Computed values

Crystal; Symmetry; System; Theory; Remark; Result
ZrMnGe2; P4/nmm, no. 129; (101) surface plane, 10.4-Å-thick slab; r2SCAN meta-GGA; -; "mean distance to the nearest neighbour 2.606 Å; distance between the film's outermost nuclei 10.17 Å; shortest distance between two atoms 2.464 Å"
AcLaTl2Te4; P2/m, no. 10; -; r2SCAN meta-GGA; doubtful; mean electron mass 0.71 electron masses
Sc5S6; C2/m; (010) surface, 5.4 Å film; PET-OMat-S (machine-learned potential); -; surface energy 1.5 J/m²
Ta2PdC; R-3m; neutral Pd vacancy, 28-atom cell; HSE06 hybrid DFT; -; density of states within about 0.4 eV of the Fermi level 0.426 states/eV per atom
Mg6RhBi2; P-62m; (10-10) surface, 21.1 Å film; HSE06 hybrid DFT; doubtful: it includes the strain energy of another functional's geometry; surface energy 0.4 J/m²
Sc2IrCo3; R-3m, no. 166; neutral Sc on the Ir site, 24 atoms per supercell, pure elements as reference; DFT (PBEsol); -; defect formation energy 2.3 eV
HfSn2S4Se2; C2/m, no. 12; -; r2SCAN+D3(BJ); -; mean spacing of the layers 6.081 Å
ZrSnSe4; Pmn21, no. 31; two-dimensional crystal, number of layers: 1; HSE06+D3(BJ); doubtful; computed band gap 0.4 eV
IrPtCuAl; F-43m, no. 216; Au dopant on a Pt site, 1 in every 8 substituted; MACE-MPA-0 (machine-learned potential); -; substitution energy 1.0 eV
SrLa2SnO6; P21/c; -; HSE06 hybrid DFT; -; computed smallest direct gap 3.456 eV
gamma-Nb4N3; I4/mmm; -; PBEsol+DMFT; -; "largest lasting moment of a d shell in the paramagnet 0.095 μB; largest instantaneous moment of a d shell 1.629 μB"
Mn2Ni3Ge; R-3m, no. 166; neutral Ni on the Ge site, cell size N_atoms = 24; PBEsol+DMFT; -; "largest lasting moment of a d shell in the paramagnet 3.774 μB; largest instantaneous moment of a d shell 3.887 μB"
Pt8PdAl2; C2/m, no. 12; (001) surface plane, 11.9-Å-thick slab; vdW-DF3-opt2; doubtful: it includes the strain energy of another functional's geometry; surface energy 2.1 J/m²
Mg4TaNbO9; P3c1, no. 158; -; HSE06 hybrid DFT; -; computed band gap 5.6 eV
Rb2PdH2; I4/mmm; (001) surface, 12.7 Å film; r2SCAN meta-GGA; -; ionization potential 1.9 eV
TaSn2S3Se3; P3m1, no. 156; neutral Se on the Sn site (site 2 of 2), 36 atoms per supercell, pure elements as reference; rVV10; -; defect formation energy 1.6 eV